Simulation summary

Compound, Symmetry, System, observed, Theory, Calculated Eg [eV]
SnSe₂, "R3̄m, rhombohedral", at 4.5 GPa, SnSe2 (P-3m1): band gap 1.0 eV (n-type), rVV10, 0.00